At the HSE06 level, hole-type charge carriers in NdTeCl in P4/nmm shows a thermopower at 600 K for a doping level of 1e+18 cm⁻³ of 588 uV/K, a thermopower at 600 K for a doping level of 1e+19 cm⁻³ of 390 uV/K, a thermopower at 600 K for a doping level of 1e+20 cm⁻³ of 198 uV/K and a thermopower at 600 K for a doping level of 1e+21 cm⁻³ of 52 uV/K.